Calculated properties

amorphous Al₂O₃/monolayer MoS₂ stack, O atom (bonded to 1 H at 0.95 Å and 1 Al at 1.72 Å with an angle of 125°; 0.9 Å into the amorphous Al2O3 from the interface) in a stack; HSE06 ΔSCF on HSE06+D3(BJ) geometries (remark: atoms' shifts narrowly missed their lab check; one small model of the interface); EB − ⟨EB⟩ for O 1s (average taken inside the amorphous Al₂O₃) 0.78 eV
structural model 4 of SiO₂ on (001)-oriented Si, O atom (bonded to 2 Si at 1.57 to 1.81 Å with an angle of 153°; 0.0 Å from the defect's centre; 3.1 Å into the amorphous SiO2 from the interface) at an O dangling bond (backed by one Si) (charge -1; 3.1 Å into the amorphous SiO2 from the interface) in a stack; HSE06 ΔSCF (remark: atoms' shifts narrowly missed their lab check; one small model of the interface); O 1s core-electron binding energy shift (ΔCEBE), zeroed at the interior average of the amorphous SiO₂ film without the defect -2.52 eV